DFT results

Q: What does WC give for Si_C^× in CSi5 [P-6m2, no. 187] (36-atom cell, C-rich) (remark: doubtful: it includes the strain energy of another functional's geometry)?
A: The formation energy is -2.20 eV.

Task: estimate the SevenNet-0 (machine-learned potential) result for Vac_O^× (3-fold site) in yttrium niobate [P2/c, no. 13] (24-atom cell, from the pure elements).
Answer: formation energy 5.96 eV

Q: What does LAK give for Al_Y^× in α-yttrium trialuminide (24-atom cell, Y-rich) (remark: doubtful: it includes the strain energy of another functional's geometry)?
A: The formation energy is 3.55 eV.

Q: What does PET-OMat-S (machine-learned potential) give for a neutral Te vacancy in HfMoS3Te [P3m1] (24-atom cell, from the pure elements) (remark: doubtful: it includes the strain energy of another functional's geometry)?
A: The formation energy is 2.39 eV.

Task: estimate the SevenNet-l3i5 (machine-learned potential) result for H_i^× in hcp ruthenium (36-atom cell, from the pure elements).
Answer: formation energy 1.08 eV

Task: estimate the DFT (PBEsol) result for La_Zn^× in La2Pd2ZnSn [Pc, no. 7] (24-atom cell, from the pure elements).
Answer: formation energy 0.63 eV

Task: estimate the DFT-LDA result for a neutral Si-on-C antisite (next to 1 Si and 3 W) in WSiC2 [P3m1] (32-atom cell, from the pure elements) (remark: doubtful: it includes the strain energy of another functional's geometry).
Answer: formation energy 0.72 eV

Task: estimate the SevenNet-l3i5 (machine-learned potential) result for Vac_As^× (next to 1 Al and 3 In) in ordered In0.5Al0.5As [R3m, no. 160] (32-atom cell, from the pure elements).
Answer: formation energy 1.88 eV

Task: estimate the DFT (PBE) result for Ti_Hf^× in HfTiN [Cmmm, no. 65] (24-atom cell, from the pure elements).
Answer: formation energy 0.09 eV

Q: What does DFT-LDA give for Vac_Sn^× in SnPbSi6 [R3m, no. 160] (32-atom cell, from the pure elements) (remark: doubtful: it includes the strain energy of another functional's geometry)?
A: The formation energy is 2.76 eV.

Q: What does PET-MAD-S 1.6 (machine-learned potential) give for Ti_Hf^× in HfZr2TiN4 [P2/m, no. 10] (32-atom cell, from the pure elements)?
A: The formation energy is 0.08 eV.

Q: What does DFT (PBE) give for Vac_In^× in ScInAl2O6 [R3, no. 146] (40-atom cell, from the pure elements) (remark: doubtful: it includes the strain energy of another functional's geometry)?
A: The formation energy is 7.42 eV.